First-principles data

Pca2_1 HfO<sub>2</sub> (111) slab in vacuum (4 cation layers), polar axis c, 1×2 cell, with 1 × (O²⁻ added on the positive face and O²⁻ taken off on the negative face) per 90 Å² cell by one-shot HSE06 on r²SCAN+rVV10 orbitals and geometries (remark: not checked against measurements) → E<sub>surf</sub> (mean of both faces) 1.30 J/m^2, energy with respect to the bulk monoclinic (P21/c) phase 525.9 meV per cation, bulk energy of the parent phase with respect to monoclinic P21/c bulk 71.9 meV per cation, total-energy difference from the pristine slab per charge pair introduced at the surfaces (negative = stabilizing) -0.326 eV, IP − IP_bare (each from the bulk valence band edge and averaged over both faces) 0.06 eV
periodic (110) heterostructure of rutile-structured TiO<sub>2</sub> and SnO<sub>2</sub>, 1 and 1 cation planes in turn, stress-free, space group Pm by PBEsol (remark: not checked against measurements) → lowest zone-center optical phonon frequency of the 24-atom cell without LO-TO splitting 76 1/cm, Gamma-point frequency of the top optical branch (24-atom cell, nonanalytic term omitted) 773 1/cm
diamond cubic Si, H interstitial neighboring a substitutional Ga dopant (H<sub>i</sub>–Ga<sub>Si</sub>), charge 0, Cs symmetry by HSE06 at r²SCAN's lattice → d(H–Si) at the defect (64-atom host supercell, 1 k-point) 1.508 angstrom
low-density a-InGaZnO<sub>4</sub> model with ρ = 5.24 g·cm⁻³, Zn atom (neighbours O at 1.93, 2.03 and 2.05 Å; H at 1.69 Å; nearest metal Zn at 3.06 Å; 1.69 Å from the defect) at interstitial H (charge -1; as H on metal; nearest metals Zn at 1.7 Å, Zn at 1.8 Å, In at 3.1 Å, In at 3.4 Å and Zn at 3.7 Å) by HSE06 on r²SCAN geometries (remark: such values missed their lab check; a learned potential made the glass; the structure isn't a minimum in HSE06; usually not the lowest form at this charge; includes a lasting rearrangement of the glass) → C_Q(⁶⁷Zn) -20.0 MHz, η (EFG) 0.57